DFT results

anatase polymorph of TiO₂ with 1 O-site vacancy and substitution of 1 Ti by Sr per 12 formula units, relaxed to zero stress, lowest-energy configuration sampled, SG P1, axes as in ideal anatase, a ≤ b
functional: r2SCAN+rVV10
remark: not checked against measurements; the anatase cell is partly reconstructed; includes local shifts around the defects
average polar displacement of Ti along a: 0.047 Å
average polar shift of Ti in the b direction: 0.004 Å
mean Ti polar displacement along the c axis: 0.038 Å
P_ionic from formal oxidation states: 12.7 μC/cm2